DFT results

| Formula | Space group | Case | Functional | Remark | Formation energy [eV] |
|---|---|---|---|---|---|
| calcium iridium platinum silicide CaIrPtSi2 | #129 | neutral Si interstitial, 30-atom cell, from the pure elements | rMS-RPBEl | doubtful: it includes the strain energy of another functional's geometry | 3.09 |
| Ti3GeO8 | #3 | neutral vacant O site (site 3 of 4), 24-atom cell, from the pure elements | rMS-RPBEl | doubtful: it includes the strain energy of another functional's geometry | 3.65 |